Simulation summary

DFT-HSE06 gives α-quartz GeO2 (P3221) a calculated lowest direct band-gap energy E_dir of 5.550 eV. Experimentally, it has a band gap of 6.6 eV (hexagonal, quartz type).